Formula	Case	Method	Remark	Net spin moment (charge state -2) [μB]	Length of the C atom's shortest bond, to O (charge state -2) [Å]	Intrinsic atomic orbital (IAO) charge of the C atom (charge state -2) [e]
C occupying one Si site near the interface between (11-20)-oriented 4H-SiC and its SiO2 overlayer	2.0 Å deep in the a-SiO2 layer measured from interface 2, bonded to 1 C and 3 O	HSE	one site in one model	0.00	1.290	0.24